Calculated properties

(F + H)/Si(111) at coverages θ_F = 2/3 and θ_H = 1/3 / DFT (PBEsol) / E_grafting -0.545 eV per site